Within DD-r2SCAN, interstitial Au ($\mathrm{Au_{i}}$) in quartz (SiO$_2$) in P3$_2$21, no. 154 (in its lowest form at each charge) (remark: not checked against measurements) is found to have a relaxation volume (charge +2, Fermi level at the valence band top) of 9.3 Å³ and a relaxation volume (charge +2, Fermi level at the conduction band bottom) of 50.6 Å³.